Computed values

## TiTaAuC (R3m)
TM results
formation energy per atom: -0.59 eV per atom

## ordered Rb₀.₅Cs₀.₅YSe₂ (P6̄m2)
DFT-r2SCAN results
average electron effective mass: 0.53 m_0